Simulation summary

According to GGA-PBEsol, ordered Sn0.25Ge0.75Te in C2/m (-1.6% strain applied along the [001] axis) has a lattice parameter a of 14.11 angstrom, a cell length b of 4.243 angstrom, a lattice parameter c of 7.233 angstrom, a D_calc of 6.585 g/cm3, a mean NN distance of 2.948 angstrom and a smallest first-neighbour distance of germanium of 2.922 angstrom.
At the PBEsol+D3(BJ) level, zinc-blende GaBi in F-43m shows an average volume per atom of 30.5 Å³ per atom.